Computed values

K2SeO3 in No. 164 by r2SCAN+D3(BJ) -> hole mass (harmonic mean over directions) 3.441 m_e, highest zone-centre vibration of the computed cell 839.6 cm⁻¹
Ga4AlSb5 in No. 160 by r²SCAN -> hole mass (harmonic mean over directions) 0.080 m_e
silver metaborate in No. 122 by TASK (remark: doubtful) -> hole mass (harmonic mean over directions) 2.295 m_e
Mg3CdTe2S2 in Cmm2 by LDA -> hole mass (harmonic mean over directions) 0.462 m_e, shear modulus (Hill average) 14.97 GPa, Young's modulus (Hill average) 40.80 GPa, highest zone-centre vibration of the computed cell 325.6 cm⁻¹, energy of mixing from Mg3CdTe4 and Mg3CdS4 in the P-43m structure 42.94 meV/atom, Poisson's ratio (Hill average) 0.363
Ba2SrO3 in P-3m1 by mBEEF -> hole mass (harmonic mean over directions) 1.777 m_e
Cu4Hg2SiGeS8 in No. 6 by GGA-PBEsol -> hole mass (harmonic mean over directions) 0.282 m_e, shear modulus (Hill average) 29.86 GPa, Young's modulus (Hill average) 79.81 GPa, Poisson's ratio (Hill average) 0.336, longitudinal speed of sound in a polycrystal 4.689 km/s
GaAl7N4P4 in No. 160 by HSE (remark: doubtful: the gap is so narrow that the bands may be inverted) -> hole mass (harmonic mean over directions) 0.347 m_e
BeCd2ZnTe4 in No. 160 by r2SCAN+SOC -> hole mass (harmonic mean over directions) 0.225 m_e